## Se3S5 in I4/mmm
PET-OMat-S (machine-learned potential) results
remark: doubtful: the cell and its end members may not have kept one structure
mixing energy relative to S and Se in the Cmmm structure: 14.16 meV atom⁻¹